Within r2SCAN+rVV10, Rh(100) [Fm-3m]/InGaAs2(001) [P-4m2] [zincblende (100)] (remark: this method failed a lab check: work of separation) is found to have a work of separation of 3.06 J/m².
Within r2SCAN+rVV10, P42/nmc HfO2(001) on Pca21 CoAsS(010) is found to have a work of separation of 0.701 J/m², a shortest distance across of 2.07 Å and an interface dipole of 0.283 eV.
Within r2SCAN+rVV10, TaN(10-10) [P-6m2]/TiN(100) [Fm-3m] is found to have a work of separation of 3.73 J/m², a shortest distance across of 2.01 Å and a contact potential of 2.61 eV.
Within r2SCAN+rVV10, P-3m1 HfS2(0001) on P-4m2 HgCdTe2(100) [zincblende (110)] is found to have a work of separation of 0.199 J/m², a shortest distance across of 3.54 Å and an interface dipole of 0.178 eV.
AlAs(110) [F-43m]/AgAlTe2(101) [I-42d] was studied in r2SCAN+rVV10, where its work of separation equals 0.613 J/m², its shortest distance across equals 2.46 Å and its interface dipole equals 0.0533 eV.
Pbam Ru5Si3(010) on I4/mmm SnF4(001), fit 2 was studied in r2SCAN+rVV10 (remark: this method failed a lab check: work of separation), where its work of separation equals 0.614 J/m².
Within r2SCAN+rVV10, PrOBr(001) [P4/nmm]/CsPbBr3(010) [Pnma] is found to have a work of separation of 0.276 J/m², a shortest distance across of 3.15 Å and an interface dipole of -0.167 eV.
I41/amd Sn(110) on P21/c HfO2(111) was studied in r2SCAN+rVV10 (remark: this method failed a lab check: work of separation), where its work of separation equals 0.540 J/m².